First-principles data

t-phase Hf0.5Zr0.5O2 (space group P42/nmc) with 6.25 cation% Ge, epitaxially strained to the (001) plane of the polar phase at +1% biaxial strain, in its own lowest-energy orientation, single Hf15Zr15Ge2O64 SQS; r2SCAN+rVV10 (remark: this method missed its lab check; the tetragonal cell is distorted, and is tetragonal only on average); mean static k value at fixed strain 33.4; zero-frequency out-of-plane permittivity, strain-clamped, with in-plane fourfold axis 39.8; lowest principal low-frequency permittivity at constant strain, electronic plus ionic 18.8; intermediate principal value of the clamped static dielectric tensor 32.4; largest principal static dielectric constant at fixed strain 49.0
amorphous In-Ga-O with In:Ga = 1:5, O vacancy (charge +1; the missing O was bonded to 3 Ga; nearest metals Ga at 1.5 Å, Ga at 1.9 Å, Ga at 2.1 Å, Ga at 3.2 Å and Ga at 3.5 Å); HSE06 on r2SCAN geometries (remark: not checked against measurements; a learned potential made the glass; this form is never the stable one in HSE06); square root of the second central moment of the full EPR spectrum due to In, Ga and H hyperfine interactions 89.2 mT; standard deviation of the full EPR spectrum due to In, Ga and H hyperfine splittings excluding the largest-contributing nucleus 15.3 mT; spin delocalization (participation ratio, fraction of the ~180-atom cell) 0.032